r²SCAN gives Si substituting for P in Ga4PAs3 (P-4m2) (1 in 4) a substitution energy E_sub of 1.75 eV.
HISS predicts that a neutral strontium monovacancy in Al5Ag2Sr (#71) (32-atom cell) has a DOS near E_F (about ±0.4 eV) of 0.246 states/eV per atom.
PET-OMAD-S (machine-learned potential) gives Y2SbTe (#123) a lowest optical phonon frequency at Γ (imaginary shown as negative) of 50.92 cm⁻¹.
MACE-MPA-0 (machine-learned potential) gives Ba2LaAcO4I2 (Amm2) a formation energy from the elements of -2.94 eV/atom.